Computed values

an O vacancy holding one H in amorphous InGaZnO4 of low density (5.24 g/cm³) (charge +1, with H bonded to Ga at 1.63 Å, Zn at 1.73 Å, and 2.66 Å from the nearest O) was studied in r²SCAN (remark: a learned potential made the glass; this method's wavenumbers just missed their lab check), where its highest harmonic wavenumber of H equals 1815 cm-1 and its Bader charge of H equals -0.44 e.